{"formula": "antiparallel bilayer of CdI2-type CaCl2 on InSe in AbbA CbA stacking", "case": "sites labeled bottom to top, uppercase for anions and lowercase for cations, strained to the same lattice parameter", "xc": "HSE06 on r2SCAN+rVV10 geometries", "remark": "not checked against measurements", "valence-band maximum (VBM) energy referenced to the upper vacuum level, at a fraction 0.22 of the path from Γ to K [eV]": -6.346, "contribution of layer 1 from the bottom to the valence band maximum [%]": 98, "contribution of layer 2 from the bottom to the valence band maximum [%]": 2, "conduction band minimum at Γ relative to the top vacuum level [eV]": -4.022, "share of the CBM partial charge density in layer 1 from the bottom [%]": 98, "share of the CBM partial charge density in layer 2 from the bottom [%]": 2}
{"formula": "Mo", "sg": "Im-3m, #229", "case": "freestanding 3 nm (100) film, conduction along [011] at 300 K, 19 atomic planes thick", "xc": "PBEsol + non-self-consistent spin-orbit coupling on rescaled r2SCAN geometries", "remark": "not checked against measurements", "ballistic conductance per unit width [G₀/nm]": 29.1, "ballistic conductance per unit area [×10¹⁵ S/m²]": 0.760, "ballistic conductance per unit area normalised by its bulk value": 0.621, "σ/σ_bulk in the constant relaxation time approximation with τ = τ_bulk": 0.383}
{"formula": "amorphous HfO2 with 6.7 OH per 100 Å² of surface", "case": "inhibitor layer of ethanol (bound by EtOH + OH* → C2H5O* + H2O), surface cell area 1.19 nm², 0.8 molecules nm⁻²", "xc": "r2SCAN+rVV10", "remark": "one patch of a glass that a learned potential made", "fractional coverage based on van der Waals radii": 0.15, "largest opening diameter [Å]": 10.2, "mean molecular height above the surface, measured to the topmost atom [Å]": 3.3}
{"formula": "ordered Hf0.5Zr0.5O2", "sg": "Pc, #7", "case": "V_O–Al_Zr pair, polar orthorhombic phase, Hf and Zr in alternate (001) planes, charge +2, spin 1/2, on the O site with 2 Hf and 2 Zr at a mean 2.19 Å, about C1 symmetry, nucleus: Zr with 7 O at 2.04 to 2.29 Å, 3.69 Å from the atom with the most spin", "xc": "HSE", "remark": "the isotropic part is numerically unsure by about 3 MHz; the isotropic part lacks core polarization", "smallest-magnitude principal value of the ⁹¹Zr hyperfine tensor [MHz]": 2.67, "A(⁹¹Zr) principal value (middle in magnitude) [MHz]": 3.17, "⁹¹Zr hyperfine interaction tensor eigenvalue of greatest magnitude [MHz]": 3.51}
{"formula": "wurtzite AlN with 4.17% B and 4.17% Gd on the cation sublattice", "case": "unstressed, disorder represented by a single Al44B2Gd2N48 quasirandom cell", "xc": "GGA-PBEsol", "remark": "not checked against measurements", "lattice parameter a [Å]": 3.120, "lattice parameter c [Å]": 4.989}
{"formula": "the gas-phase reaction Al(N(CH3)2)2Cp → Al(CH3NCH2)Cp + HN(CH3)2", "xc": "PBE0-D3(BJ)", "remark": "the same calculation in ωB97M-V missed its lab check on main-group barriers; the saddle lies below the separated products", "enthalpy of activation at 298 K for a single step [kJ/mol]": 197.3, "activation entropy ΔS‡ at 298 K, 1 bar, one step [J/(mol K)]": -8}
{"formula": "gaseous PBr3", "case": "name: phosphorus tribromide", "xc": "ωB97M-V//ωB97X-D3(BJ)", "Br 4p contribution to the orbital from which the electron is removed in vertical ionisation [%]": 60, "P 3p contribution to the orbital from which the electron is removed in vertical ionisation [%]": 24, "P 3s contribution to the orbital from which the electron is removed in vertical ionisation [%]": 14, "rms radius of the hole orbital for vertical ionization [Å]": 2.1}
{"formula": "amorphous oxide of In and Ga in the atomic ratio 2:1", "case": "O atom (bonded to 3 In and 1 Ga at 2.00 to 2.44 Å), pristine structure from quench run 2", "xc": "HSE06 on r2SCAN geometries", "remark": "such values missed their lab check; a learned potential made the glass", "¹⁷O quadrupolar coupling constant C_Q [MHz]": 3.32}
{"formula": "CHCCHCO* → CHCCH* + CO* on Rh(111)", "xc": "harmonic transition-state theory on rev-vdW-DF2", "remark": "this method missed its lab check on barriers", "log10(k1/s⁻¹), forward step, T = 200 °C": 6.8, "log10(k1/s⁻¹), forward step, T = 300 °C": 8.1, "log10(k1/s⁻¹), forward step, T = 400 °C": 9.0, "log₁₀(k_−1/s⁻¹), reverse step, per site with θ = 1 for each reacting adsorbate, T = 300 °C": 0.3, "log10 of the probability of reaction per surface impingement from the gas at 300 °C": 0.0}
{"formula": "gas-phase dissociation AlH2(vinyl)⁺ → AlH(vinyl) + H⁺", "xc": "ωB97M-V//ωB97X-D3(BJ)", "remark": "not checked against measurements", "energy change on dissociation at 0 K [eV]": 7.83}
{"formula": "amorphous MgAl2O4", "case": "reaction Mg-O + H2O → Mg-OH + H-O of one molecule with one Mg-O bond, at one 2.2 Å bond picked as typical, with the attacked Mg bonded to 5 O, and the leaving O to 2 Al and 2 Mg at angles of 90°, 95° and 106° to the bond, in the product", "xc": "r2SCAN+rVV10", "remark": "a learned potential made the glass; other bonds change too", "Bader atomic charge Q of the attacked magnesium centre [e]": 1.69, "leaving O Bader charge [e]": -1.49, "q_Bader(O of the molecule) [e]": -1.53, "net Bader charge on the transferring H [e]": 0.61}
{"formula": "N on O's site in amorphous In-Ga-Zn oxide (In:Ga:Zn = 2:2:1)", "case": "at an O site originally bonded to Ga at 1.83 Å, Ga at 1.99 Å, In at 2.14 Å", "xc": "DD-PBE0", "remark": "a learned potential made the glass; not checked against measurements, and a related check on crystals missed; one site in one model", "Ec − ε(-1/+1) [eV]": 1.36, "ε(-1/+1) − Ev [eV]": 2.01}
{"formula": "amorphous SiO2 with 4.1 OH per 100 Å² of surface", "case": "reaction O-H* + RuO4 → O-RuO3(OH)* at a full inhibitor layer of CF3COOH (bound by CF3COOH + OH* → C2O2F3* + H2O; 3.4 per nm²), less one molecule per cell,, simulation cell cross-section 1.45 nm²", "xc": "ωB97M-V//r2SCAN+rVV10", "remark": "not checked against measurements; one patch of a glass that a learned potential made; the slab has a lower form", "apparent barrier (transition state vs. separated reactants) [eV]": 0.99, "ETS − EIS, with the adsorbed state as initial state (IS) [eV]": 1.47, "ΔETS = ETS(with inhibitor) − ETS(without inhibitor), best site on each surface [eV]": 0.03}
{"formula": "BLaNNi", "sg": "P4/nmm, #129", "case": "r2SCAN-relaxed structure", "xc": "PBEsol + Boltzmann transport with a constant mean free path", "remark": "not checked against measurements", "Δρ⊥/ρ0 (orbital, averaged over three axes, Bλ = 100 T·nm) [%]": 1.7, "Δρ⊥/ρ0 (orbital, averaged over three axes, Bλ = 1000 T·nm) [%]": 36, "three-axis-averaged longitudinal orbital magnetoresistance at Bλ = 100 T·nm [%]": 0.76, "three-axis-averaged longitudinal orbital magnetoresistance at Bλ = 1000 T·nm [%]": 15}
{"formula": "reaction [VO2(OH)2]⁻ + H4SiO4 ⇌ [VO2(H3SiO4)(OH)]⁻ + H2O in aqueous solution", "case": "ligand, in any protonation state: silicate", "xc": "r2SCAN-D4/SMD//B3LYP-D4 with 12 explicit outer waters", "remark": "not checked against measurements, and ωB97M-V/SMD's mean absolute error on binding constants is 1.8 log units", "log_10 K (25 °C)": 1.5}
{"formula": "Nb-Rh compound NbRh", "sg": "Pmma, #51", "case": "r²SCAN geometry, b < c < a setting", "xc": "HSE06 + Boltzmann transport with a constant mean free path", "remark": "the same calculation in r2SCAN missed its lab check", "low-field Hall coefficient R0 for H ∥ a at T = 295 K [×10⁻¹⁰ m³/C]": 0.067, "initial slope dρ_H/dB of the ordinary Hall resistivity for B ∥ b at 295 K (negative if electron-like) [×10⁻¹⁰ m³/C]": 2.24, "weak-field ordinary Hall constant at 295 K for a c-axis field (positive if hole-like) [×10⁻¹⁰ m³/C]": 1.32, "ordinary ⟨RH⟩ (295 K, B → 0, orientation average) [×10⁻¹⁰ m³/C]": 1.21}
{"formula": "bare WC(0001), ending in W", "case": "H2 adsorbed, 0.88 nm² cell, gas at 10 Pa", "xc": "transition-state theory on optB88-vdW//r2SCAN+rVV10", "remark": "not checked against measurements", "base-10 logarithm of the equilibrium fractional coverage of the intact adsorbate at 250 °C, without reactions": -6.2}
{"formula": "the gas-phase dissociative electron attachment e⁻ + MoCl2Br → MoClBr⁻ + Cl", "xc": "CCSD(T)//ωB97X-D3(BJ)", "remark": "not checked against measurements", "thermochemical threshold at 0 K [eV]": 1.34}
{"formula": "bare Ir(111)", "case": "surface Ir atom (bonded to 9 Ir, and to C of the adsorbate; 0.2 Å above the adsorbate-free surface's top heavy atom; one of 2 alike) beside intact adsorbed benzotriazole, coverage 0.98 per nm²", "xc": "RPBE ΔSCF on r2SCAN+rVV10 geometries", "remark": "its lab check passed, but had no case like this", "Ir 4f7/2 BE (vs. EF, one-point calibration to experiment) [eV]": 60.41, "Ir 4f7/2 binding energy shift relative to the substrate peak [eV]": -0.39}
{"formula": "polar orthorhombic (Pca21) HfO2 with Si on 6.25% of the cation sites", "case": "(111) film at 0% biaxial strain, one quasi-random Hf30Si2O64 cell, single domain, axis 1 the long one and 3 along the polarization as counted from fluorite", "xc": "GGA-PBEsol", "remark": "not checked against measurements", "effective piezoelectric coefficient d33,f of a clamped film along the film normal [pm/V]": -1.77}
{"formula": "4H-CSi", "case": "Au_C defect, at the 2b Wyckoff position with 4 Si nearest neighbours, average distance 1.88 Å", "xc": "HSE", "remark": "spin-orbit coupling matters here, and is left out; less sure for a partly filled d or f shell; the host's gap may be too narrow", "ε(+2/+3) − Ev [eV]": 1.08, "Ec − ε(+2/+3) [eV]": 2.06, "ε(+1/+2) − Ev [eV]": 1.57, "Ec − ε(+1/+2) [eV]": 1.57, "ε(0/+1) − Ev [eV]": 2.27, "Ec − ε(0/+1) [eV]": 0.87}
{"formula": "a-InGaZnO4 model prepared by cooling at 3 K/ps", "case": "In atom (bonded to 4 O and 1 H; to 5 O without the defect; 1.91 Å from the defect) at an O vacancy holding two H (charge 0; as two H on metals; the missing O was bonded to 2 In, 1 Ga and 1 Zn; nearest metals Ga at 1.7 Å, Zn at 2.0 Å, In at 2.2 Å, In at 2.6 Å and Zn at 3.3 Å)", "xc": "r²SCAN", "remark": "not checked against measurements; a learned potential made the glass; with the core hole its sign may differ", "initial-state contribution to the In 1s binding energy shift from the average over In atoms in the defect-free film [eV]": 0.57, "initial-state In 1s core-level binding energy shift relative to the same atom in the defect-free structure [eV]": 0.53}
{"formula": "gas-phase dissociative ionization e⁻ + GaBr3(NCMe) → GaBr3⁺ + MeCN + 2 e⁻", "case": "NCMe: acetonitrile", "xc": "r2SCAN-D4//ωB97X-D3(BJ)", "remark": "not checked against measurements", "thermochemical threshold at 0 K [eV]": 11.04}
{"formula": "the reaction SiHCl2* → SiHCl* + Cl* on Mo/Si-terminated tetragonal MoSi2(110)", "xc": "r2SCAN+rVV10//rev-vdW-DF2", "remark": "not checked against measurements", "reaction energy relative to isolated adsorbed species, without coadsorbate interactions [eV]": -0.46}
{"formula": "Gd-doped monoclinic Hf0.5Zr0.5O2 (P21/c) with Gd on 12.5% of cation sites and charge-compensating vacancies on 3.12% of O sites", "case": "unstressed, disorder represented by a single Hf14Zr14Gd4O62 quasirandom cell", "xc": "r2SCAN+rVV10", "calculated density [g/cc]": 7.894, "effective infrared-active mode frequency [1/cm]": 334}
{"formula": "C replacing O, with added F, close to the interface of the a-SiO2/a-InGaZnO4 heterostructure, model no. 2", "case": "a-InGaZnO4 side of interface 1, d = 6.6 Å", "xc": "r²SCAN", "remark": "one site in one model; includes a wider rearrangement of the stack; an unsure charge correction; not checked against measurements", "E_bind of F (isolated-atom reference, positive = stable against loss of the atom), same charge +3 with and without the atom [eV]": 5.89, "binding energy with respect to atomic F (positive = exothermic binding) at EF = EV of amorphous InGaZnO4 [eV]": 2.55, "F binding energy with EF at midgap of a-InGaZnO4 (free-atom reference, positive = bound) [eV]": 3.31, "detachment energy of fluorine as a free atom when the Fermi level lies at the conduction band edge of amorphous InGaZnO4 [eV]": 4.06}
{"formula": "the transition state of the gas-phase ligand exchange MoF6 + TiCl4 → MoClF5 + TiCl3F", "case": "singlet path, step 1 of 2", "xc": "ωB97X-V", "magnitude of ν_imag [1/cm]": 63, "overall charge on the first reactant's atoms by Hirshfeld (stockholder) partitioning [e]": 0.03}
{"formula": "In-doped 3C-SiC (F-43m) with 3.7% of the C sites substituted (1.8×10²¹ cm⁻³)", "case": "periodic neutral impurities, r2SCAN lattice of the undoped host, spin-orbit coupling neglected", "xc": "r²SCAN", "remark": "not checked against measurements", "theoretical mean energy of the majority-spin In p level in the gap (above the valence band edge) [eV]": 1.66, "theoretical bottom of the majority-spin In p level in the gap (above the valence band edge) [eV]": 0.79, "theoretical top of the majority-spin In p level in the gap (above the valence band edge) [eV]": 2.28, "electron occupancy of the spin-up (majority) In p level in the gap [%]": 89, "share on In of the majority-spin In p level in the gap [%]": 31}
{"formula": "amorphous InGaZnO_x (In/Ga/Zn molar ratio 2/1/2)", "case": "O atom (bonded to 2 Ga and 1 Zn; 3.07 Å from the defect) at an O vacancy holding two H (charge +2; as one H on metal and a hydroxyl; the missing O was bonded to 1 In, 1 Ga and 2 Zn; nearest metals Zn at 1.8 Å, Zn at 2.0 Å, Ga at 2.2 Å, In at 2.9 Å and Zn at 3.3 Å)", "xc": "r²SCAN", "remark": "not checked against measurements; a learned potential made the glass; without the cell's charged background, about 0.2 eV higher per unit of positive charge; with the core hole its sign may differ", "initial-state contribution to the O 1s binding energy shift from the average over O atoms in the defect-free film [eV]": 0.23, "initial-state O 1s core-level binding energy shift relative to the same atom in the defect-free structure [eV]": 0.00}
{"formula": "free pair of neutral zirconium and iodine atoms", "case": "unrestricted formalism, lowest electronic state obtained", "xc": "scalar-relativistic LDA", "remark": "unlike r2SCAN's", "net number of unpaired electrons at 1.6 Å": 1, "net number of unpaired electrons at 2.4 Å": 1}
{"formula": "2×1-reconstructed Si(100) with both atoms of each dimer terminated by one H apiece", "case": "reaction Si-H* + Mo(cht)(CO)3 → Si-Mo(CO)3(cht·H)* (Mo(cht)(CO)3 = tricarbonyl(cycloheptatriene)molybdenum), simulation cell cross-section 1.18 nm²", "xc": "r2SCAN+rVV10", "remark": "not checked against measurements", "energy change of reaction from isolated reactants to adsorbed products [eV]": -0.27}
{"formula": "CH3CCH3* decomposition to CH3CCH2* + H* on the Si termination of C49-TiSi2(021) in the a < c < b cell setting", "xc": "harmonic transition-state theory on optB88-vdW//rev-vdW-DF2", "remark": "the same calculation in rev-vdW-DF2 missed its lab check on barriers", "log10(k1/s⁻¹), forward step, T = 200 °C": 8.4, "log10(k1/s⁻¹), forward step, T = 300 °C": 9.2, "log10(k1/s⁻¹), forward step, T = 400 °C": 9.8, "log₁₀(k_−1/s⁻¹), reverse step, per site with θ = 1 for each reacting adsorbate, T = 300 °C": 6.1}